| Formula | Symmetry | Method | Formation enthalpy [eV atom⁻¹] |
|---|---|---|---|
| V2MoZn | P4/nmm | r2SCAN | -0.04 |